Simulation summary

With r2SCAN-L, we obtain for Pt_{Rh} in RhSi2Y2 (C2/m) (1 of 6 replaced) a density of states within about 0.4 eV of the Fermi level of 0.601 states/eV per atom.

Calculations on Hf_{Zr} in IrTi3Zr2 (R-3m) (1 of 8 replaced) with hybrid DFT (HSE06) yield a density of states within about 0.4 eV of the Fermi level of 0.913 states/eV per atom.

Calculations on a neutral Se vacancy in LiAlSe2 (I-42d) (32-atom cell) with hybrid DFT (HSE06) yield a mean outward shift of the defect site's first shell of neighbours of -0.021 Å and a largest shift of a host atom of 0.581 Å.

Calculations on Al5NiPt2Ru2 (P4/mmm) with DFT (PBEsol) yield a volume of 13.3 Å³ per atom.

With HISS, we obtain for the (100) surface of NiCu3 (I4/mmm) (3.6 Å film) (remark: doubtful: it includes the strain energy of another functional's geometry) a surface energy of 1.66 J/m².

With DFT (PBEsol), we obtain for the (001) facet of ordered In0.5Ga0.5S (C2/c) (11.9 Å thick film) an electron affinity of 3.91 eV.

Calculations on Pb_{Al} (site 4 of 4) in Al5Mn (P21/m) (1 of 30 replaced) with r2SCAN+SOC yield a density of states within about 0.4 eV of the Fermi level of 0.452 states/eV per atom.

Calculations on Cu substituting for S in SO3 (P21/c) (1 in 8) with rVV10 (remark: doubtful: the cell isn't fully relaxed) yield a net spin moment of the cell of 3 μB and a largest spin moment on one atom of 0.986 μB.

Calculations on V_{P} (q = 0) in La3P2Rh9 (P-3m1) (28 atoms/cell) with hybrid DFT (HSE06) yield a density of states within about 0.4 eV of the Fermi level of 0.614 states/eV per atom.

With DFT (r2SCAN), we obtain for a neutral Ir vacancy in Sc4Ir2Pt (R-3m) (28-atom cell) a density of states within about 0.4 eV of the Fermi level of 0.504 states/eV per atom.

Calculations on V_{Rh} (q = 0) in NiRh2Ta (P4/mmm) (32 atoms/cell) with HISS yield a density of states within about 0.4 eV of the Fermi level of 0.426 states/eV per atom.

Calculations on AgGaTe2 (I-42d) with DFT (r2SCAN) yield a calculated widest gap near the Fermi level of 0.716 eV and a calculated gap between filled and empty levels of 0.716 eV. Measurements on AgGaTe2 (I-42d) find a band gap of 1.32 eV (chalcopyrite, direct).

Calculations on Pd_{Mg} (q = 0) in HfMg2Pd9 (P4/mmm) (48 atoms/cell) with r2SCAN+SOC yield a density of states within about 0.4 eV of the Fermi level of 0.733 states/eV per atom.

With r2SCAN+D3(BJ), we obtain for the (100) facet of ordered Mg0.5Zn0.5Se (Pmn21) (4.1 Å thick film) (remark: doubtful: it includes the strain energy of another functional's geometry) a surface energy of 0.50 J/m².

Calculations on a 2D slab of Se4SnZr (P2/m) (1 layer thick) with rev-vdW-DF2 yield a work function of 6.05 eV.

With vdW-DF2, we obtain for the (001) facet of alpha-PbCl2-type F2Mn (13.7 Å thick film) (remark: not the ground state) a magnetic moment of 1.67 μB per atom.

Calculations on KGeF3 (P21/m) with SevenNet-l3i5+D3(BJ) (machine-learned potential) yield a shear modulus (Hill average) of 7.68 GPa, a Young's modulus (Hill average) of 19.91 GPa, a Poisson's ratio (Hill average) of 0.296, a longitudinal speed of sound in a polycrystal of 2.936 km/s, a transverse speed of sound in a polycrystal of 1.580 km/s and an elastic Debye temperature of 199.6 K.

With HSE12s, we obtain for the (010) facet of BrCsF2Sn (Cm) (10.7 Å thick film) (remark: doubtful: it includes the strain energy of another functional's geometry) a surface energy of 0.07 J/m².

With DFT (PBEsol), we obtain for Si substituting for O (5-fold site) in Cd2SnO4 (Pbam) (1 in 16) (remark: doubtful) a substitution energy of 6.35 eV.

With optPBE-vdW, we obtain for Hg_{i} (q = 0) in Ag2HgSe2 (C2/m) (35-atom simulation cell, with respect to the elemental phases) (remark: doubtful: it includes the strain energy of another functional's geometry) a formation energy of 1.06 eV.

Calculations on CdGa7Mg (Imm2) with WC yield a density of states within about 0.4 eV of the Fermi level of 0.364 states/eV per atom.

With PET-OMat-S (machine-learned potential), we obtain for Sn_{Sb} (site 2 of 2) in AsB5P2Sb2 (R3m) (1 of 6 replaced) a substitution energy of 0.54 eV.

With rev-vdW-DF2, we obtain for RuAg2SOF4 (Cm) a density of 5.521 g/cm³, a mean distance to the nearest neighbour of 2.028 Å, a lattice constant b of 5.431 Å, a lattice constant c of 6.003 Å, a β of the conventional cell of 125.0 ° and a mean distance from O to its nearest neighbour of 1.785 Å.

Calculations on In2Se6Ti3 (C2/m) with DFT (r2SCAN) yield a shortest distance between two atoms of 2.575 Å.

With DFT (PBEsol), we obtain for Na_{Sr} in Ca2SrZn2 (C2/m) (1 of 5 replaced) a substitution energy of 0.34 eV.

Calculations on Bi_{Ge} in L12 GeNi3 (Pm-3m) (1 of 8 replaced) with DFT (r2SCAN) yield a substitution energy of 2.20 eV.

With hybrid DFT (HSE06), we obtain for the (010) facet of KNaPdS2 (Cmc21) (5.5 Å thick film) an ionization energy of 3.46 eV.

Calculations on La4PSe2S (I4/mmm) with DFT (PBEsol) yield a formation energy of -1.99 eV per atom.

Calculations on AgCuGa2Se4 (I-4) with PBE0 yield a calculated band gap of 1.97 eV.

Calculations on a sheet of VNi2Te3 (P21/m) (1 layer) with HSE06+D3(BJ) (remark: doubtful: it includes the strain energy of another functional's geometry) yield a formation energy of -0.16 eV per atom.

With hybrid DFT (HSE06), we obtain for the (001) facet of wolframite-type GaO4Ta (12.4 Å thick film) a mean distance to the nearest neighbour of 1.901 Å, a distance between the film's outermost nuclei of 11.55 Å and a shortest distance between two atoms of 1.821 Å.

With PBEsol+DMFT, we obtain for Ag3Mg2RhSc2 (I4/mmm) a largest lasting moment of a d shell in the paramagnet of 0.044 μB, a largest instantaneous moment of a d shell of 1.107 μB and a mass enhancement of the quasiparticles of 1.013.